Computed values

Crystal; Symmetry; Case; Functional; Remark; Result
yttrium hexacyanocobaltate; #194; Ag interstitial; r2SCAN; -; "Ag binding energy (one added atom) -2.54 eV; volume occupied by a single inserted Ag atom -1.0 Å^3; total magnetic moment of the cell with one extra Ag atom relative to the pristine cell 1 μB"
VTe₄; #124; Ag interstitial; r²SCAN+rVV10; -; "Ag binding energy (one added atom) -0.33 eV; volume occupied by a single inserted Ag atom -1.4 Å^3; total magnetic moment of the cell with one extra Ag atom relative to the pristine cell 5 μB"
Hg₂CdTe₃; #9; Ag interstitial; r²SCAN+rVV10; -; "Ag binding energy (one added atom) -1.29 eV; volume occupied by a single inserted Ag atom 18.2 Å^3; total magnetic moment of the cell with one extra Ag atom relative to the pristine cell 0.00 μB"
MgHgSeS; #160; Ag interstitial; r²SCAN+rVV10; may include the filling of a band; Ag binding energy (one added atom) -1.68 eV
Ba₂Mg(AsO₄)₂; #14; Ag interstitial; SCAN; in a cell of 52 atoms; Ag binding energy (one added atom) -2.72 eV
Ba₄Nb₂O₉; #176; Ag interstitial; r2SCAN; -; "Ag binding energy (one added atom) -2.91 eV; volume occupied by a single inserted Ag atom 6.7 Å^3; total magnetic moment of the cell with one extra Ag atom relative to the pristine cell 1 μB"
Ba2Mg(PO4)2; P21/c; interstitial Ag; r2SCAN; -; "Ag binding energy (one added atom) -3.30 eV; volume occupied by a single inserted Ag atom 16.3 Å^3; total magnetic moment of the cell with one extra Ag atom relative to the pristine cell 1 μB"
BaB₄S₇; #31; Ag interstitial; r²SCAN+rVV10; may include the filling of a band; Ag binding energy (one added atom) -4.17 eV
Mg3Te2Se; Cc; interstitial Ag; r²SCAN+rVV10; may include the filling of a band; Ag binding energy (one added atom) -2.40 eV
cubic spinel zinc gallate; -; Ag interstitial; r2SCAN; -; "Ag binding energy (one added atom) -5.08 eV; volume occupied by a single inserted Ag atom 39.2 Å^3; total magnetic moment of the cell with one extra Ag atom relative to the pristine cell 0.00 μB"
Zn5Te4Se; P3m1; interstitial Ag; r²SCAN+rVV10; may include the filling of a band; Ag binding energy (one added atom) -2.07 eV
aluminum nitride; -; Ag interstitial; r2SCAN; may include the filling of a band, with the framework broken; Ag binding energy (one added atom) -9.42 eV
calcium pyrovanadate; #2; Ag interstitial; r2SCAN; -; "Ag binding energy (one added atom) -2.62 eV; volume occupied by a single inserted Ag atom 17.5 Å^3; total magnetic moment of the cell with one extra Ag atom relative to the pristine cell 1 μB"
MgCdZn₂Se₄; #121; Ag interstitial; r²SCAN+rVV10; may include the filling of a band; Ag binding energy (one added atom) -2.50 eV
SrGe₄O₉; #150; Ag interstitial; r2SCAN; may include the filling of a band; Ag binding energy (one added atom) -3.34 eV
CaGd₄O₇; #2; Ag interstitial; r2SCAN; -; "Ag binding energy (one added atom) -4.62 eV; volume occupied by a single inserted Ag atom 16.6 Å^3; total magnetic moment of the cell with one extra Ag atom relative to the pristine cell -1 μB"
SrAl2O4; P63; interstitial Ag; r2SCAN; -; "Ag binding energy (one added atom) -3.15 eV; volume occupied by a single inserted Ag atom 5.5 Å^3; total magnetic moment of the cell with one extra Ag atom relative to the pristine cell 1 μB"
Sc2(CN2)3; R-3c; interstitial Ag; r2SCAN; in a cell of 22 atoms, may include the filling of a band; Ag binding energy (one added atom) -2.50 eV
YTa₂N₄; #63; Ag interstitial; r2SCAN; -; "Ag binding energy (one added atom) -6.40 eV; volume occupied by a single inserted Ag atom 17.7 Å^3; total magnetic moment of the cell with one extra Ag atom relative to the pristine cell 0.00 μB"